Calculated properties

NaSnAs [P3m1] by WC => electron band mass 0.22 mₑ
K2WO4 [I-42m] by PBEsol => electron band mass 0.72 mₑ